Computed values

formula & system & method & remark & energy barrier for the domain wall to step through the defect in the easier direction [eV] & energy barrier for the domain wall to step through the defect in the harder direction [eV] & overall energy barrier for the domain wall to pass the defect, easier direction [eV] & overall barrier to wall passage through the defect, higher-barrier direction [eV] \\
\hline
hydrogen substituted on the oxygen site at the 180° domain wall on (010) in ferroelectric Pca2_1 HfO$_2$ & Pbca-type wall (tetragonal X$_2$⁻ mode changes sign, polar layers in register), net charge +1, defect at fractional position (0.25, 0.25, 0.25) of the nonpolar parent, O site with CN = 4, wall area 53 Å² per defect, wall migration by the shift-across path (O crosses the cation plane) & LDA on r2SCAN+rVV10 geometries & not checked against measurements; uncorrected for its images' field, which can attract the wall & 0.993 & 1.005 & 1.024 & 1.024 \\
lanthanum substituted on the hafnium site at the 180° domain wall on (010) in ferroelectric Pca2_1 Hf$_{0.5}$Zr$_{0.5}$O$_2$ & with the tetragonal pattern kept and the polar layers in register, cations ordered in planes that alternate along c, at +1% biaxial strain across the polar axis, charge -1, defect at (0, 0, 0) of the non-polar parent's cell, one defect per 53 Å² of wall, wall moving with oxygen staying in its cation tetrahedron & r2SCAN on r2SCAN+rVV10 geometries & not checked against measurements; uncorrected for its images' field, which can attract the wall & 0.120 & 0.292 & 0.347 & 0.372 \\